DFT results

acid ionization [WO2Cl(OH)(H2O)2](aq) ⇌ H⁺(aq) + [WO2Cl(OH)2(H2O)]⁻(aq) | r2SCAN-D4/SMD//B3LYP-D4 with no outer waters and a literature proton hydration energy (remark: the same calculation in ωB97M-V/SMD missed its lab check; the method's mean absolute error on like measurements is 4.0 log units) | acid dissociation exponent at 25 °C: -0.8
the aqueous equilibrium [Cu(C2H6O7P2)(H2O)3] + H2O ⇌ [Cu(C2H5O7P2)(H2O)4]⁻ + H⁺, ligand, in any protonation state: 1-hydroxyethane-1,1-diphosphonate | PBE0-D3(BJ)/SMD//B3LYP-D4 with 12 explicit outer waters (remark: the same calculation in ωB97M-V/SMD missed its lab check; the method's mean absolute error on like measurements is 2.2 log units) | acid dissociation exponent at 25 °C: 5.6
aqueous-phase deprotonation reaction [Pd(C3H4N2)(H2O)3]²⁺ → [Pd(C3H4N2)(OH)(H2O)2]⁺ + H⁺, ligand, in any protonation state: pyrazole | DLPNO-CCSD(T)/CBS//B3LYP-D4 plus ωB97M-V/SMD solvation with no outer waters and a literature proton hydration energy (remark: the same calculation in ωB97M-V/SMD missed its lab check; the method's mean absolute error on like measurements is 4.4 log units) | acid dissociation exponent at 25 °C: -1.5
aqueous-phase conversion of [CdCl(H2O)5]⁺ to [CdCl(OH)(H2O)3] with release of H2O and H⁺ | ωB97M-V/SMD//B3LYP-D4 with no outer waters and a literature proton hydration energy (remark: this method missed its lab check; the method's mean absolute error on like measurements is 4.1 log units) | acid dissociation exponent at 25 °C: 9.2 | standard Gibbs free energy of reaction at 25 °C: 52.6 kJ mol⁻¹
aqueous-phase deprotonation reaction [In(NO3)(H2O)5]²⁺ → [In(NO3)(OH)(H2O)4]⁺ + H⁺, ligand, in any protonation state: nitrate | ωB97M-V/SMD//B3LYP-D4 with 12 explicit outer waters plus a DLPNO-CCSD(T) correction found without them (remark: the same calculation in ωB97M-V/SMD missed its lab check; the method's mean absolute error on like measurements is 1.9 log units) | acid dissociation exponent at 25 °C: 1.5
acid dissociation [Hf(C2O4)(OH)2(H2O)3] ⇌ [Hf(C2O4)(OH)3(H2O)]⁻ + H2O + H⁺ in aqueous solution, ligand, in any protonation state: oxalate | PBE0-D3(BJ)/SMD//B3LYP-D4 with 12 explicit outer waters (remark: the same calculation in ωB97M-V/SMD missed its lab check; the method's mean absolute error on like measurements is 2.2 log units) | acid dissociation exponent at 25 °C: 5.2
ionization of the monoanion [Ce(SO4)2(H2O)6]⁻ to the dianion [Ce(SO4)2(OH)(H2O)5]²⁻ and H⁺ in aqueous media, ligand, in any protonation state: sulfate | ωB97M-V/SMD//B3LYP-D4 with 12 explicit outer waters (remark: this method missed its lab check; the method's mean absolute error on like measurements is 1.6 log units) | acid dissociation exponent at 25 °C: 12.6 | standard Gibbs free energy of reaction at 25 °C: 72.1 kJ mol⁻¹
dissociation step [Au(NH3)(H2O)]⁺ = [Au(NH3)(OH)] + H⁺ (aqueous) | DLPNO-CCSD(T)/CBS//B3LYP-D4 plus ωB97M-V/SMD solvation with no outer waters and a literature proton hydration energy (remark: the same calculation in ωB97M-V/SMD missed its lab check; the method's mean absolute error on like measurements is 4.4 log units) | acid dissociation exponent at 25 °C: 4.0